Crystal	Symmetry	System	Theory	net magnetic moment μ [μB per atom]
KFeCl₃	C2/m	-	PBEsol+SOC	0.80
Mn3Fe4	I4/mmm	-	r2SCAN+rVV10	1.77
SrPuO₄	R-3m	-	HSE06	0.33
MnTe2	P-3m1	sheet, 3 layers	rVV10	1.01